Simulation summary

We ran r2SCAN on HSE06 geometries on the Fe interstitial (Fe$_{i}$) in zincblende AsGa (space group F$\bar{4}$3m, cubic) (charge +2, spin 2, about C3v symmetry, nucleus: As with 4 Ga at 2.51 to 2.52 Å and 1 Fe at 2.61 Å, 2.61 Å from the atom with the most spin) (remark: the isotropic part lacks core polarization; in a test radical the isotropic part was over 25% off the all-electron value) and found that its isotropic part of the ⁷⁵As hyperfine interaction is 12.7 MHz and its ⁷⁵As anisotropic HFCC (A∥ − A$_{iso}$)/2 is -3.64 MHz.